PET-OMat-S (machine-learned potential) predicts that FeMnB2 [Pmn21] has a Hill shear modulus of 154.2 GPa, a Young's modulus (Voigt–Reuss–Hill average) of 381.9 GPa, a highest phonon frequency at q = 0 for the cell used in the calculation of 749.8 cm^-1, a polycrystalline Poisson's ratio ν (Hill average) of 0.238, a longitudinal wave speed cL in a polycrystal of 8.175 km/s and a polycrystalline shear wave velocity of 4.793 km/s.